DFT results

## bare (100)-oriented silicon surface with asymmetric dimers in a primitive (2×2) pattern, C atom (in C6H18N3Sn; bonded to 3 H and N; one of 6 alike) of reacted Sn(NMe2)4 (split into C6H18N3Sn (on Si) and C2H6N (on Si)), coverage 0.85 per nm²
PBEsol ΔSCF on r2SCAN+rVV10 geometries results
remark: its lab check passed, but had no case like this; other products may be lower
core-level C 1s binding energy (from the vacuum level of the adsorbate-free surface, calibrated to one measured line): 290.70 eV